Simulation summary

compound, functional, remark, ΔE‡ from the separately adsorbed reactants [eV]
CH3CH* + O* -> CH2CH* + OH* on Ir (100), rev-vdW-DF2, this method missed its lab check, 0.88